Simulation summary

Crystal & Space group & Case & Functional & Average volume per atom [Å³/atom] \\
\hline
WAl2Mo2C5 & R3m & - & r²SCAN & 10.1 \\
trigonal Zr$_2$Nb$_3$CrN$_6$ & P3m1, trigonal & spin-paired calculation & PBEsol & 10.6 \\
zinc-blende beryllium monosulfide & F$\bar{4}$3m, cubic & - & WC & 14.2 \\
CrAl5 & P-62m & - & r²SCAN & 14.7 \\
Mo2IrCo5 & Amm2 & - & PBEsol & 11.7 \\
NaLiSn4Cl10 & I422 & at 4 GPa & PET-MAD-S 1.6 (machine-learned potential) & 22.7 \\
cubic YAgCuCd & F$\bar{4}$3m, cubic & - & optPBE-vdW & 20.2 \\
trigonal Cd$_6$S$_4$SeTe & P3m1, trigonal & - & PBEsol & 26.6 \\